Simulation summary

With r2SCAN+rVV10, we obtain for amorphous Bi0.16Nb0.15Te0.69O1.995 (remark: a learned potential made the glass; this method failed its lab check; its conductivities tend to be low) a thermal conductivity at 600 K from Allen-Feldman theory of 0.609 W/(m K). With r2SCAN+rVV10, we obtain for amorphous B-N-C-H (41 at.% N, 7 at.% C and 5 at.% H, balance B, 2.951 g/cc) (remark: a learned potential made the glass) a k_min(300 K) in the Cahill-Pohl model of 2.0 W/(m K), a Cahill minimum lattice thermal conductivity κ_min at high temperature of 4.6 W/(m K), a longitudinal wave velocity of 13.0 km/s and a transverse sound velocity of 7.94 km/s. With r2SCAN+rVV10, we obtain for amorphous Zr0.61Hf0.39O2 (remark: a learned potential made the glass; this method failed its lab check; its conductivities tend to be low) an Allen–Feldman thermal conductivity κ_AF at 300 K of 0.933 W/(m K) and a thermal diffusivity α at 300 K of 0.368 mm²/s. With r2SCAN+rVV10, we obtain for amorphous Ge0.15Sb0.12Te0.26Se0.47 (remark: a learned potential made the glass) a harmonic specific heat at 500 K of 0.256 J g⁻¹ K⁻¹ and a harmonic specific heat at 600 K of 0.257 J g⁻¹ K⁻¹. With r2SCAN with HSE06's shift, we obtain for amorphous Si–As–Se (40 at.% Si, 20 at.% As and 40 at.% Se) (remark: a learned potential made the glass) a n(1550 nm) of 2.602. With r2SCAN+rVV10, we obtain for amorphous Hf48Sr22Al20Ba10 oxide (remark: a learned potential made the glass; this method failed its lab check; its conductivities tend to be low) an Allen–Feldman thermal conductivity κ_AF at 300 K of 0.634 W/(m K) and a thermal diffusivity α at 300 K of 0.291 mm²/s. With r²SCAN, we obtain for amorphous Hf35Al33Si32 oxide (remark: a learned potential made the glass) a static dielectric constant of 9.725. With r2SCAN+rVV10, we obtain for amorphous SiZrOxNy (Si:Zr = 87:13, O:N = 43:57) (remark: a learned potential made the glass; this method failed its lab check; its conductivities tend to be low) a thermal conductivity at 600 K from Allen-Feldman theory of 1.34 W/(m K). With r2SCAN+rVV10, we obtain for amorphous In0.61Si0.2Mg0.19O1.505 (remark: a learned potential made the glass) a harmonic specific heat at 500 K of 0.527 J g⁻¹ K⁻¹ and a harmonic specific heat at 600 K of 0.547 J g⁻¹ K⁻¹. Calculations on H on O's site in amorphous Al2SiO5 (mean over sites) with HSE (remark: this method failed its lab check; a learned potential made the glass; HSE06 spreads holes too much in silica; the carrier often lies away from the defect) yield a (+/-) thermodynamic transition level above the valence band edge of 4.57 eV and a (+/-) thermodynamic transition level below the conduction band edge of 1.17 eV. With r2SCAN+rVV10, we obtain for amorphous Si36Ge28Se36 (remark: a learned potential made the glass; this method failed its lab check; its conductivities tend to be low) an Allen–Feldman thermal conductivity κ_AF at 300 K of 0.236 W/(m K) and a thermal diffusivity α at 300 K of 0.159 mm²/s. Calculations on amorphous Sb12Ge11Te77 with r2SCAN+rVV10 (remark: a learned potential made the glass) yield a mass density ρ_m of 5.683 g cm⁻³, an elastic modulus (E) of 20.464 GPa, a mean number of nearest neighbours of 2.517, an average bond length d_avg of 2.796 Å and a formation energy per atom of 0.061 eV atom⁻¹. With r²SCAN, we obtain for amorphous Si75B25 oxynitride with 14% N (remark: a learned potential made the glass) a static dielectric constant of 4.115. Calculations on amorphous Ge0.34Si0.23Se0.43 with r2SCAN+rVV10 (remark: a learned potential made the glass) yield a dens. of 4.15 g cm⁻³. Calculations on amorphous Zr57Sc35Sr8 oxide with r2SCAN+rVV10 (remark: a learned potential made the glass) yield a k_min(300 K) in the Cahill-Pohl model of 1.1 W/(m K), a Cahill minimum lattice thermal conductivity κ_min at high temperature of 1.3 W/(m K), a longitudinal wave velocity of 6.06 km/s and a transverse sound velocity of 3.18 km/s. Calculations on amorphous Ge0.34Sb0.34Se0.32 with r2SCAN+rVV10 (remark: a learned potential made the glass) yield a mean Z*_Ge of 1.52 e, a mean Z*_Sb of 0.74 e and a mean Z*_Se of -2.47 e.